1. ScSiSb (113) surface (space group P4/nmm): r2SCAN work function Φ 4.58 eV
2. BaNd2Ir2H12Te (space group P21/m), Ca on Nd's site: r2SCAN, against HSE06's band edges (remark: 4f levels left out) donor ionization energy 1.91 eV, depth ΔE of the deepest defect level from the closer of E$_c$ and E$_v$ 0.36 eV, dopant acceptor level above the VBM 0.36 eV
3. Na$_3$SbTe$_3$ (space group P2$_1$3): r2SCAN+rVV10, with faces that a learned potential relaxed and DFT didn't E$_{form}$ of a 5 nm particle from MLFF-relaxed slabs not re-relaxed in DFT -0.691 eV atom⁻¹
4. Ba$_3$PtO$_4$ (space group Cmm2): HSEsol volume 18.0 Å^3/atom